two-layer pseudowollastonite (calcium metasilicate) (No. 15), +2.4% axial strain along [001] at fixed cross-section; r2SCAN; static dielectric constant κ: 9.9 [measured: unstrained CaSiO3 (α, C2/c): static permittivity 6.82 (ceramic, at microwave frequency)]
InPbI2Br (Cm), on the lattice of InSnI2Br; r2SCAN; average distance from each atom to its closest neighbor: 3.106 Å; average distance from the Pb site to its first coordination shell: 3.128 Å